## CoS2O6F2 (P-3)
r²SCAN+U+rVV10 results
mean Bader atomic volume of cobalt: 9.0 Å^3
mean Bader atomic volume of sulfur: 3.6 Å^3
mean Bader atomic volume of oxygen: 15.1 Å^3
mean Bader atomic volume of fluorine: 14.7 Å^3

## CInScY2 (P4/mmm)
DFT (r2SCAN) results
mean Bader atomic volume of yttrium: 16.7 Å^3
mean Bader atomic volume of scandium: 13.1 Å^3
mean Bader atomic volume of indium: 44.6 Å^3
mean Bader atomic volume of carbon: 19.5 Å^3

## F6HfHg3Te2 (P-3m1)
r²SCAN+rVV10 results
mean Bader atomic volume of mercury: 28.6 Å^3
mean Bader atomic volume of hafnium: 9.8 Å^3
mean Bader atomic volume of tellurium: 32.6 Å^3
mean Bader atomic volume of fluorine: 15.8 Å^3

## Ba3Au3In8 (Immm)
DFT (r2SCAN) results
mean Bader atomic volume of barium: 27.9 Å^3
mean Bader atomic volume of gold: 28.9 Å^3
mean Bader atomic volume of indium: 27.7 Å^3

## HfMnPtRu (F-43m)
DFT (r2SCAN) results
mean Bader atomic volume of hafnium: 12.1 Å^3
mean Bader atomic volume of manganese: 11.1 Å^3
mean Bader atomic volume of ruthenium: 18.9 Å^3
mean Bader atomic volume of platinum: 21.9 Å^3

## Ba7Cl4CoO21V6 (Cmcm)
r²SCAN+U results
mean Bader atomic volume of barium: 24.1 Å^3
mean Bader atomic volume of cobalt: 9.9 Å^3
mean Bader atomic volume of vanadium: 7.4 Å^3
mean Bader atomic volume of oxygen: 15.1 Å^3
mean Bader atomic volume of chlorine: 29.4 Å^3

## Cd2SiTe4 (I-42m)
r²SCAN+rVV10 results
mean Bader atomic volume of cadmium: 24.2 Å^3
mean Bader atomic volume of silicon: 16.4 Å^3
mean Bader atomic volume of tellurium: 43.1 Å^3

## Ba2GeS4 (Pnma)
r²SCAN+rVV10 results
mean Bader atomic volume of barium: 27.0 Å^3
mean Bader atomic volume of germanium: 12.1 Å^3
mean Bader atomic volume of sulfur: 30.5 Å^3

## Dy4Rh7Ge6 (Im-3m)
DFT (r2SCAN) results
mean Bader atomic volume of dysprosium: 14.8 Å^3
mean Bader atomic volume of rhodium: 18.3 Å^3
mean Bader atomic volume of germanium: 17.1 Å^3

## O7Pr2Ru2 pyrochlore
DFT (r2SCAN) results
mean Bader atomic volume of praseodymium: 16.3 Å^3
mean Bader atomic volume of ruthenium: 11.3 Å^3
mean Bader atomic volume of oxygen: 12.4 Å^3

## AlNi15Si4 (P4/mmm)
DFT (r2SCAN) results
mean Bader atomic volume of nickel: 10.8 Å^3
mean Bader atomic volume of aluminum: 4.9 Å^3
mean Bader atomic volume of silicon: 10.7 Å^3

## VRh3Zn2 (P4/mmm)
DFT (r2SCAN) results
mean Bader atomic volume of vanadium: 9.1 Å^3
mean Bader atomic volume of rhodium: 16.6 Å^3
mean Bader atomic volume of zinc: 10.7 Å^3

## CoNiO6Te (P4_2nm)
r²SCAN+U results
mean Bader atomic volume of nickel: 7.9 Å^3
mean Bader atomic volume of cobalt: 7.0 Å^3
mean Bader atomic volume of tellurium: 8.8 Å^3
mean Bader atomic volume of oxygen: 11.1 Å^3

## ordered Cd0.5Zn0.5Se (R3m)
r²SCAN+rVV10 results
mean Bader atomic volume of cadmium: 21.3 Å^3
mean Bader atomic volume of zinc: 15.2 Å^3
mean Bader atomic volume of selenium: 32.3 Å^3

## CsFe2I8Rb (C2/m)
r²SCAN+U+rVV10 results
mean Bader atomic volume of cesium: 41.7 Å^3
mean Bader atomic volume of rubidium: 33.2 Å^3
mean Bader atomic volume of iron: 14.0 Å^3
mean Bader atomic volume of iodine: 54.2 Å^3

## AuPd2Sb (Fm-3m)
DFT (r2SCAN) results
mean Bader atomic volume of palladium: 16.2 Å^3
mean Bader atomic volume of gold: 18.4 Å^3
mean Bader atomic volume of antimony: 18.4 Å^3

## IrMnO6Sr2 (I4/m)
r²SCAN+U results
mean Bader atomic volume of strontium: 15.4 Å^3
mean Bader atomic volume of manganese: 7.8 Å^3
mean Bader atomic volume of iridium: 11.0 Å^3
mean Bader atomic volume of oxygen: 12.0 Å^3

## C6H18N2O6P2 (P2_1/c)
r²SCAN+rVV10 results
mean Bader atomic volume of carbon: 8.7 Å^3
mean Bader atomic volume of hydrogen: 5.0 Å^3
mean Bader atomic volume of phosphorus: 3.3 Å^3
mean Bader atomic volume of oxygen: 17.8 Å^3
mean Bader atomic volume of nitrogen: 8.8 Å^3

## Ba2Ag6InAl (C2/m)
DFT (r2SCAN) results
mean Bader atomic volume of barium: 30.4 Å^3
mean Bader atomic volume of silver: 26.8 Å^3
mean Bader atomic volume of indium: 27.8 Å^3
mean Bader atomic volume of aluminum: 14.1 Å^3

## Cs2Gd6N2Te7 (C2/m)
r²SCAN+rVV10 results
mean Bader atomic volume of cesium: 40.2 Å^3
mean Bader atomic volume of gadolinium: 18.3 Å^3
mean Bader atomic volume of nitrogen: 16.2 Å^3
mean Bader atomic volume of tellurium: 48.9 Å^3

## Ge4NiPd3Y2 (P-4m2)
DFT (r2SCAN) results
mean Bader atomic volume of yttrium: 15.8 Å^3
mean Bader atomic volume of nickel: 14.7 Å^3
mean Bader atomic volume of palladium: 20.4 Å^3
mean Bader atomic volume of germanium: 17.6 Å^3

## La2NiRu (Amm2)
DFT (r2SCAN) results
mean Bader atomic volume of lanthanum: 23.6 Å^3
mean Bader atomic volume of nickel: 20.3 Å^3
mean Bader atomic volume of ruthenium: 24.8 Å^3

## BiIn2MgO6 (R3)
DFT (r2SCAN) results
mean Bader atomic volume of bismuth: 15.6 Å^3
mean Bader atomic volume of magnesium: 5.0 Å^3
mean Bader atomic volume of indium: 12.1 Å^3
mean Bader atomic volume of oxygen: 13.9 Å^3

## AgIn2Te4 (I-4)
r²SCAN+rVV10 results
mean Bader atomic volume of silver: 24.5 Å^3
mean Bader atomic volume of indium: 24.5 Å^3
mean Bader atomic volume of tellurium: 40.1 Å^3

## Cu4YZn8 (I4/mmm)
DFT (r2SCAN) results
mean Bader atomic volume of yttrium: 15.3 Å^3
mean Bader atomic volume of copper: 13.5 Å^3
mean Bader atomic volume of zinc: 14.4 Å^3

## Ga5SnTi4 (P4/m)
DFT (r2SCAN) results
mean Bader atomic volume of titanium: 11.9 Å^3
mean Bader atomic volume of gallium: 18.1 Å^3
mean Bader atomic volume of tin: 24.0 Å^3

## BiF10Nb (P-1)
r²SCAN+rVV10 results
mean Bader atomic volume of bismuth: 11.7 Å^3
mean Bader atomic volume of niobium: 8.8 Å^3
mean Bader atomic volume of fluorine: 14.7 Å^3

## CaOSeZn (Cmc2_1)
DFT (r2SCAN) results
mean Bader atomic volume of calcium: 13.3 Å^3
mean Bader atomic volume of zinc: 12.7 Å^3
mean Bader atomic volume of oxygen: 15.9 Å^3
mean Bader atomic volume of selenium: 34.1 Å^3

## Sr2NF (R-3m)
DFT (r2SCAN) results
mean Bader atomic volume of strontium: 18.6 Å^3
mean Bader atomic volume of nitrogen: 21.1 Å^3
mean Bader atomic volume of fluorine: 17.1 Å^3

## As3Ba2Si (Cmce)
r²SCAN+rVV10 results
mean Bader atomic volume of barium: 28.1 Å^3
mean Bader atomic volume of silicon: 15.2 Å^3
mean Bader atomic volume of arsenic: 35.3 Å^3

## Cs2LiScBi2 (Ibam)
r²SCAN+rVV10 results
mean Bader atomic volume of cesium: 42.8 Å^3
mean Bader atomic volume of lithium: 4.6 Å^3
mean Bader atomic volume of scandium: 14.6 Å^3
mean Bader atomic volume of bismuth: 61.8 Å^3

## V2WRu3 (P4/mmm)
DFT (r2SCAN) results
mean Bader atomic volume of vanadium: 8.9 Å^3
mean Bader atomic volume of tungsten: 15.3 Å^3
mean Bader atomic volume of ruthenium: 16.6 Å^3